Computed values

Calculations on cleavage through a sheet of Ru on Co sites in the (0001) plane of Co (P63/mmc) (4.78 Ru per nm² or 1 per 4 primitive cells of the plane, neutral cell, cut between atomic planes 1.98 Å apart) with PBEsol (remark: this method missed its lab check) yield a relaxed ΔW_sep per Ru atom (bulk-to-surface E_seg, negative if embrittling) of -0.03 eV and a relative change in relaxed W_sep vs. the pure crystal of -0.5 %.